{"formula": "MoN", "sg": "Pnma, no. 62", "case": "Pd_N, chemical-potential range limited by precipitation of the pure elements or by vacancies forming spontaneously, without other compounds as competing phases", "xc": "RPBE on r²SCAN geometries", "remark": "not checked against measurements; the perfect host can distort, which makes this less sure", "solution energy (Mo-rich, Pd from bulk Pd) [eV]": 4.67, "solution energy (N-rich, Pd from bulk Pd) [eV]": 5.11}
{"formula": "Zn2SnO4 (P4122) doped with 1.5×10^21 cm^-3 Zr on Sn sites (12.5% substitution)", "case": "periodic charge-neutral doping, pristine r2SCAN lattice constants, SOC not included", "xc": "r2SCAN", "remark": "not checked against measurements", "mean energy of the Zr d level in the conduction band (above the valence band edge) [eV]": 5.18, "bottom of the Zr d level in the conduction band (above the valence band edge) [eV]": 4.64, "top of the Zr d level in the conduction band (above the valence band edge) [eV]": 5.57, "filling of the Zr d level in the conduction band [%]": 0.0, "share on Zr of the Zr d level in the conduction band [%]": 56}
{"formula": "bulk SrF2", "sg": "Fm-3m", "case": "etch reaction SrF2(s) + CH3COOH(g) → SrF(CH3COO)(g) + HF(g)", "xc": "r²SCAN+rVV10", "overall reaction energy per atom removed [eV]": 4.25}
{"formula": "an O vacancy with added N near the interface of amorphous SiO2 on β-Ga2O3(-201)", "case": "1.0 Å into the β-Ga2O3 from interface 1", "xc": "HSE06", "remark": "one site in one model; the passivant doesn't stay bonded at the defect; this method missed its lab check", "isotropic N-14 hyperfine coupling of the atom with the most spin (charge state +4) [MHz]": 16.2}
{"formula": "polar orthorhombic Hf0.5Zr0.5O2 (space group 29) with a cation-site Sn fraction of 6.25%", "case": "(001) layer under equibiaxial strain of 0%, one Hf15Zr15Sn2O64 special quasi-random cell, domain-wall-free switching with interchange of spacer and polar sublayers", "xc": "PBEsol", "remark": "the same calculation in r2SCAN+rVV10 missed its lab check; real films switch at far lower fields", "intrinsic coercive field from the path's steepest slope (forward) [MV/cm]": 13.2, "intrinsic coercive field from the path's steepest slope (backward) [MV/cm]": 12.7}
{"formula": "amorphous oxide of In and Zn in the atomic ratio 1:5", "case": "O atom (neighbours Zn at 1.91 Å (which has 4 O), Zn at 1.92 Å (4 O), Zn at 1.95 Å (3 O), Zn at 2.01 Å (4 O); 2.63 Å from the defect) at an O vacancy holding one H (charge +1; as H on metal; the missing O was bonded to 4 Zn; nearest metals Zn at 1.9 Å, Zn at 2.0 Å, Zn at 2.0 Å, Zn at 2.6 Å and In at 3.0 Å)", "xc": "r²SCAN ΔSCF", "remark": "not checked against measurements; a learned potential made the glass; without the cell's charged background, about 0.2 eV higher per unit of positive charge", "core-level O 1s binding-energy shift (relative to its element's mean in the defect-free film) [eV]": 0.34}
{"formula": "aqueous [Ru(C3H2O4)(OH)(H2O)4]⁻ ion", "case": "octahedral, singlet, ligand bound by 1 carboxyl O; ligand, in any protonation state: malonate", "xc": "ωB97M-V/SMD//B3LYP-D4 with no outer waters", "HOMO energy [eV]": -7.250, "LUMO energy (may be a diffuse state) [eV]": 0.673, "continuum solvation energy [kJ/mol]": -380.5, "dipole moment (about the center of mass) [D]": 19.18}
{"formula": "monoclinic HfO2", "sg": "P21/c, no. 14", "case": "Rh_i, charge 0, spin 1/2, about C1 symmetry, nucleus: Hf with 7 O at 2.04 to 2.35 Å, 2.9 Å from the atom with the most spin", "xc": "r²SCAN on HSE06 geometries", "remark": "hardly checked against measurements for such a metal; this charge is never the stable one; the isotropic part lacks core polarization", "isotropic ¹⁷⁷Hf hyperfine coupling a [MHz]": -4.05, "axial ¹⁷⁷Hf hyperfine coupling b (A∥ = a + 2b) [MHz]": -0.23}
{"formula": "reaction Rh(hfac)(CO)2* → Rh(CO)2* + hfac* on Rh(211) precovered with 5.6 O per nm²", "case": "1.78 nm² cell, hfac: hexafluoroacetylacetonate", "xc": "rev-vdW-DF2", "remark": "this method missed its lab check on clean surfaces' barriers; it binds differently on the clean surface; DFT didn't follow the whole path; the clean surface's value is doubtful", "energy of the transition state less that on the clean surface, both relative to the gas [eV]": 2.07}
{"formula": "zinc-blende ZnS", "sg": "F-43m", "case": "interstitial H, charge -1, atom: Zn with 1 H at 1.78 Å, 4 S at 2.35 to 2.67 Å and 1 Zn at 2.99 Å, 1.8 Å from the defect", "xc": "PBEsol ΔSCF on r²SCAN geometries", "remark": "such values missed their lab check, which had only other elements", "core-level Zn 2p binding-energy shift (relative to the perfect crystal) [eV]": -0.82}
{"formula": "IrCl(CO)3* → Ir(CO)3* + Cl* on H-precovered Al/Ir-terminated IrAl(110) (7.8 H/nm²)", "case": "cell cross-section 1.02 nm^2", "xc": "optB88-vdW//rev-vdW-DF2", "remark": "the same calculation in rev-vdW-DF2 missed its lab check on clean surfaces' barriers", "energy of the transition state relative to the gas-phase reactant [eV]": -2.64}
{"formula": "4H-SiC", "sg": "P63mc", "case": "Cl on C's site next to Sc on Si's site, 4H polytype, charge 0, on the C site with 4 Si at 1.89 Å and the Si site with 4 C at 1.88 to 1.89 Å, atom: Cl with 3 Si at 2.23 to 2.65 Å and 1 Sc at 2.47 Å, part of the defect", "xc": "r2SCAN", "Bader charge of Cl (ground state) [e]": -0.87}
{"formula": "Si2N2O", "case": "O PKA, sinoite lattice with c < b < a, 2-fold Si-coordinated site, cell size 200 atoms, temperature 0 K, [-0.15 1 0.99] knock-on, 64° off the vector to a bonded neighbour, O atom 3.3 Å ahead with a lateral offset of 0.7 Å, one simulation with 15.7 eV transferred to the struck atom", "xc": "r2SCAN", "remark": "not checked against measurements", "potential energy over the perfect crystal's (at the trajectory's highest frame) [eV]": 13.22}
{"formula": "GaN(0001) at 3 F per 4 top-layer Ga, in which 3.8 N atoms per nm² have each been replaced by 3 F", "case": "1.05 nm^2 surface supercell", "xc": "r²SCAN+rVV10", "remark": "a rebuilt layer, which a real surface needn't reach; from a provisional projection; the polar slab has an unscreened field", "mean ICOHP of the intact back bonds to F, N before the modification (surface Ga bonded to 1 F of the added atoms) [eV]": -5.13, "mean ICOHP of the intact back bonds to F, N after the modification (surface Ga bonded to 1 F of the added atoms) [eV]": -5.52}
{"formula": "hexagonal ZnO (P63mc) in which V substitutes for 1.39% of the Zn (dopant concentration 5.9×10²⁰ cm⁻³)", "case": "periodic charge-neutral doping, pristine r2SCAN lattice constants, SOC not included", "xc": "r2SCAN", "remark": "the same calculation in HSE06 missed its lab check", "Fermi level above the valence band edge [eV]": 2.109, "rise of the absorption edge [eV]": 0.962, "optical effective mass of the electrons [m_e]": 0.400, "unscreened plasma energy [eV]": 1.42}
{"formula": "W", "sg": "Im-3m", "case": "free-standing 1.12 nm thick (110) film, 5 atomic layers, with 7 F atoms/nm² adsorbed in an ordered layer on the top face", "xc": "r2SCAN", "height of F above the film's highest atom [Å]": 1.59, "shortest distance from adsorbed F to W [Å]": 2.13}